Compound & Symmetry & Case & Method & Remark & Result \\
\hline
Pb2SBr2 & R-3m & - & r²SCAN+rVV10 & - & reciprocal of the direction-averaged inverse hole effective mass 0.485 mₑ; Voigt–Reuss–Hill shear modulus 11.52 GPa; E$_{Hill}$ 29.68 GPa; elastic constant C$_{11}$ 49.65 GPa; elastic constant C$_{12}$ 16.33 GPa \\
V$_{2}$ZrSe$_{4}$Te$_{2}$ & No. 156 & - & r²SCAN+rVV10 & - & crystallographic density D$_{x}$ 5.889 g/cm³; mean NN distance 2.617 Å; cell parameter a 3.634 Å; lattice parameter c 18.84 Å; ⟨d$_{NN}$⟩ (V site, 6-fold coordination) 2.586 Å \\
AgCu$_{2}$La$_{8}$ & No. 12 & -2.4% biaxial strain in the (010) plane & PET-OMat-S (machine-learned potential) & - & average volume per atom 30.1 Å³ per atom \\
CaH$_{2}$S$_{2}$ & No. 164 & on the lattice of SrH2S2 & r²SCAN+rVV10 & - & elastic constant C$_{33}$ 10.71 GPa; elastic constant C$_{44}$ 6.21 GPa; VRH Poisson's ratio 0.176 \\
C5H7I2N5 & Pnma & - & sX-LDA & - & calculated band gap 2.60 eV \\
Al2GaP2As & I4mm & - & MS-PBEl & - & N(E) within ~0.2 eV of E$_{F}$ 0.389 states/eV per atom \\
ordered TlCd$_{0.5}$Zn$_{0.5}$F$_{3}$ & No. 225 & - & HLE16 & - & one-third of the trace of the high-frequency dielectric tensor 2.523; long-wavelength index of refraction (isotropic average) 1.588; linear birefringence (e-ray index minus o-ray index) 0.000 \\
CoLiNa$_{2}$H$_{6}$ & No. 225 & - & r2SCAN & - & bulk modulus B$_{0}$ 45 GPa \\
antiperovskite SnSr$_{3}$O & No. 221 & -1% biaxial strain in the (001) plane & TPSSh & doubtful: the k-points may have missed a band edge, or a crossing of bands & calculated band gap 0.21 eV \\
Mo$_{3}$Ge & No. 221 & - & LDA & - & N(E) within ~0.2 eV of E$_{F}$ 0.932 states/eV per atom; average electron speed at the Fermi level 4.012 10⁵ m/s \\
PtKO$_{6}$I & No. 149 & - & TM & - & calculated band gap 2.38 eV \\
MgCaPH & No. 166 & - & TPSS & - & electron effective mass 0.51 mₑ \\